Computed values

Formula & Space group & Theory & Result \\
\hline
Ag$_4$Au$_8$In & Pmm2 & r2SCAN meta-GGA & interband ε2 (3 eV) 6.1; interband ε2 (5 eV) 4.2 \\
Ta$_4$CoRh & P4/mcc & r2SCAN meta-GGA & mean Bader charge (Ta) 0.72 e; mean Bader charge (Co) -1.40 e; mean Bader charge (Rh) -1.48 e \\